{"formula": "gas-phase CH3OH activation by CuI through oxidative addition to yield CuH(CH3O)I", "xc": "transition-state theory with Eckart tunneling on r2SCAN-D4//ωB97X-D3(BJ)", "remark": "the same calculation in ωB97M-V missed its lab check on rates; needs a change of spin, so may be far slower; may be far slower at low pressure; a path in another spin may be far faster", "decadic logarithm of the infinite-pressure rate coefficient in cm³ s⁻¹ molecule⁻¹ for the triplet route at 100 °C": -39.4, "decadic logarithm of the infinite-pressure rate coefficient in cm³ s⁻¹ molecule⁻¹ for the triplet route at 200 °C": -33.8, "decadic logarithm of the infinite-pressure rate coefficient in cm³ s⁻¹ molecule⁻¹ for the triplet route at 300 °C": -30.0, "decadic logarithm of the infinite-pressure rate coefficient in cm³ s⁻¹ molecule⁻¹ for the triplet route at 400 °C": -27.3}
{"formula": "wurtzite cadmium selenide", "case": "calcium-for-cadmium substitution, Δμ_i = 0 for all elements, relative to the elemental phases", "xc": "r2SCAN+rVV10 with HSE06 band edges", "remark": "not checked against measurements", "ΔH_f (E_F = E_VBM + E_g/2) [eV]": -2.35, "equilibrium charge state for a mid-gap Fermi level [e]": 0.00}
{"formula": "gas-phase abstraction Rh(MeCp)(chd) + O → Rh(cyclo[C(CH2)CHCHCHCH])(chd) + OH", "case": "chd: 1,3-cyclohexadiene", "xc": "PBE0-D3(BJ)//ωB97X-D3(BJ)", "remark": "the same calculation in ωB97M-V missed its lab check on transition metals' reaction enthalpies", "molar reaction enthalpy Δ_rH at T = 298 K [kJ mol⁻¹]": -55.2}
{"formula": "Mn in place of W at the coincidence heterointerface of tetragonal WSi2(110) and Si-terminated zinc-blende (3C) SiC(111)", "case": "solute coverage 1 atom per 0.71 nm², 4:9 coincidence cell, 0.2° rotation, SiC strained -1.7% and -2.5%", "xc": "r2SCAN", "remark": "not checked against measurements; an idealized interface, with no sites tried inside the SiC", "minimum segregation energy over all sites, relative to a substitutional site in bulk WSi2 (negative if bound) [eV]": -1.08}
{"formula": "gas-phase addition MoO2(pentane-2,4-dionato)2 + N2H4 → MoO(NH2NH)(pentane-2,4-dionato)2(OH)", "case": "acac: acetylacetonate", "xc": "ωB97M-V//ωB97X-D3(BJ)", "remark": "not checked against measurements; part of the path wasn't followed, so the barrier may be higher", "enthalpy of the singlet transition state relative to the separated reactants at 298 K [kJ mol⁻¹]": 108.7}
{"formula": "interstitial H in amorphous Ga-Zn oxide (Ga:Zn = 1:2)", "case": "156-atom sample no. 3", "xc": "HSE06 (relaxed in HSE06) + transition-state theory with r2SCAN prefactors", "remark": "a learned potential made the glass; the activation energy is too high, to judge by measurements", "log10 of the diffusion pre-exponential factor D_0 in cm²/s, charge state +1, 100 to 400 °C": -1.0}
{"formula": "amorphous In-Ga-O with In:Ga = 1:1", "case": "O atom (neighbours Ga at 1.96 Å (which has 4 O), Ga at 2.00 Å (4 O), In at 2.15 Å (5 O), In at 2.23 Å (6 O); 2.98 Å from the defect) at an O vacancy (charge +2; the missing O was bonded to 1 In and 2 Ga; nearest metals In at 2.2 Å, Ga at 2.4 Å, Ga at 2.8 Å, In at 2.9 Å and In at 3.4 Å), broadening width 1 eV, energies corrected to reproduce the experimental peak in ZnO", "xc": "LAK with a full core hole on r2SCAN geometries", "remark": "not checked against measurements; a learned potential made the glass; includes a lasting rearrangement of the glass", "O K-edge XANES peak height (absolute cross section, peak 1 of 2) [Mb]": 1.95, "O K-edge absorption cross section at the 2nd of 2 peaks [Mb]": 0.66}
{"formula": "β-Si3N4(10-10) with 4.5 NH2 and 4.5 NH per nm²", "case": "band of the antisymmetric C-H stretch of CH3 bonded to N (the 2nd highest in wavenumber of 3 such; 4 modes per cell) at the reacting site after the step N-H* + Hf(NMe2)4 → N-Hf(NMe2)3* + HNMe2, 1.3 nm² cell", "xc": "rev-vdW-DF2", "remark": "such values missed their lab check in r2SCAN+rVV10; the product may have lower forms", "intensity-weighted average harmonic wavenumber [cm-1]": 2862}
{"formula": "reaction [Fe(C3H2O4)(H2O)4](aq) ⇌ [Fe(C3H2O4)(OH)(H2O)2]⁻(aq) + H2O + H⁺(aq)", "case": "ligand, in any protonation state: malonate", "xc": "r2SCAN-D4/SMD//B3LYP-D4 with no outer waters and a literature proton hydration energy", "remark": "the same calculation in ωB97M-V/SMD missed its lab check; the method's mean absolute error on like measurements is 4.0 log units", "pK_a at 25 °C": 9.2}
{"formula": "monoclinic ZrO2", "sg": "P21/c", "case": "Ta on Zr's site next to interstitial H, in its lowest form at each charge", "xc": "DD-r2SCAN", "remark": "the pair may not be bound; not checked against measurements", "relaxation volume in charge state +2 with the Fermi level at the valence band maximum [Å^3]": -5.5, "relaxation volume for q = +2, E_F at the CBM [Å^3]": -4.9, "linear strain dependence of the formation energy under in-plane biaxial tension on (001), defect charge +2, Fermi level pinned at the valence band edge [meV/%]": 70, "strain derivative of the defect formation energy under uniaxial tension along [100], charge state +2, Fermi level at the VBM [meV/%]": 96}
{"formula": "cluster of 5 Cu atoms on Si(100)-(2×1) whose dimers each bear one NH2 group and one H atom, with the NH2 groups confined to one side of the row", "xc": "r2SCAN+rVV10", "remark": "this method missed its lab check; reactions weren't searched for, so a lower one may exist", "ΔE (surface-bond-breaking vs lowest-energy intact configuration) [eV]": -0.91}
{"formula": "α-gallium nitride", "case": "complex of a boron-for-gallium substitution and a lithium-for-gallium substitution, charge -1, spin 1/2, about C1 symmetry, nucleus: Ga with 4 N at 1.92 to 2.02 Å, 2.02 Å from the atom with the most spin", "xc": "HSE06", "C_Q(⁶⁹Ga) [MHz]": 20.3, "EFG asymmetry parameter η": 0.59, "net spin within the atom's Voronoi cell [electrons]": -0.005, "N_s↑ − N_s↓ in the atom's PAW sphere [electrons]": -0.005, "integrated p spin density inside the atomic PAW sphere [electrons]": -0.011, "integrated d spin density inside the atomic PAW sphere [electrons]": 0.008}